Simulation summary

* Hf3Zr2S9Se (Cm): r2SCAN+D3(BJ)-ATM (remark: doubtful) electron effective mass 0.68 mₑ
* CoNi2Si6 (Immm, #71): PBEsol formation energy per atom -0.53 eV atom⁻¹
* HfO2 (hafnium(IV) oxide) (Pca2_1, #29), (100) surface plane, 5.3 Å thick: HSE06@PBE ionisation energy 8.51 eV
* (001) rock salt hafnium(III) nitride surface, 6.7 Å thick: PBE WF 2.13 eV; vs expt.: HfN (Fm-3m): work function 3.7 eV
* Ti2N2ClBr (R3m, #160), neutral titanium vacancy (site 2 of 2), 24 atoms/cell: HSE06 theoretical HOMO-LUMO gap 0.342 eV, total spin magnetic moment of the cell 4 Bohr magnetons, max. atomic spin moment m_s 0.537 Bohr magnetons
* MoS2, sheet: HSE06 theoretical largest energy gap near the Fermi level 2.235 eV, theoretical HOMO-LUMO gap 2.235 eV
* InGaAl2N4 (I-4, #82): PET-OMAD-S (machine-learned potential) mean atomic volume 11.8 Å^3/atom
* HfTiC2 (R-3m, #166), substitutional nitrogen impurity at the carbon site, substitution level 1/14: PBE ΔE_sub -2.04 eV
* HfTiZr2O8 (P1, #1): PBE D_calc 6.410 g cm⁻³, mean distance to the closest neighbouring atom 1.998 Å, cell length a 5.113 Å, b-axis length 5.116 Å, lattice constant c 5.375 Å, average distance from Hf to its 7 nearest neighbors 2.158 Å
* GeSi2N4 (Pm), S substituting for N (site 2 of 8), 1 in 16: optB88-vdW (remark: doubtful: it includes the strain energy of another functional's geometry) ΔE_sub 3.25 eV
* MgCdZnTe3 (P3m1, #156), neutral zinc antisite on the magnesium site, 24-atom simulation cell, with respect to the elemental phases: LDA ΔE_f 1.25 eV
* Mo2V2SeTe7 (P3m1, #156), neutral molybdenum vacancy (site 1 of 2), 36-atom simulation cell, with respect to the elemental phases: rVV10 ΔE_f 3.03 eV
* SiO2 (silicon(IV) oxide) (I4_1/amd, #141), substitutional germanium impurity at the silicon site, substitution level 1/10: LDA theoretical largest energy gap near the Fermi level 4.949 eV, theoretical HOMO-LUMO gap 4.949 eV; vs expt.: undoped SiO2 (quartz, P3121): band gap 9.0 eV (approximate)
* (001) rutile germanium(IV) oxide surface, 4.3 Å thick: PBEsol ionisation energy 6.91 eV
* (010) WMoO4 surface (Cmmm, #65), 14.0 Å thick: PBEsol+U WF 5.23 eV
* Hf6NiSb2 (P31m, #157), neutral hafnium vacancy (14-fold site), 27-atom simulation cell, with respect to the elemental phases: PBE ΔE_f 2.78 eV
* SrCuP (P63/mmc), Si substituting for P, 1 in 8: LDA average DOS within approximately ±0.4 eV of the Fermi level 0.182 states/eV per atom
* MgS2 (R-3m), (11-20) surface, 15.9 Å film: PBE surface energy σ 0.56 J/m2
* LiOH (anhydrous lithium hydroxide) (P4/nmm, #129): MACE-MPA-0+D3(BJ) (machine-learned potential) formation energy per atom -1.73 eV atom⁻¹; vs expt.: formation enthalpy -111 kcal/mol
* MgZnO2 (R-3m), In substituting for Mg, under -1.6% of biaxial strain in the (0001) plane ({111} on the underlying cubic axes), 1 in 7: PET-OMat-S (machine-learned potential) ΔE_sub 5.04 eV
* In2GaSb2As (Cm), (010) surface, 9.0 Å film: PBE+D3(BJ) ionisation energy 4.61 eV
* LiSc2Pt (Fm-3m, #225): PBEsol average DOS within approximately ±0.4 eV of the Fermi level 0.663 states/eV per atom
* ZrNbCN (P4/mmm, #123), substitutional phosphorus impurity at the carbon site, +3.6% biaxial strain in the (001) plane (indexed on the ordered cell), 1 in 8: PBEsol ΔE_sub 0.30 eV
* Ba2Se3S (Pc, #7): LDA (remark: doubtful) harmonic mean of the directional hole effective masses 1.255 mₑ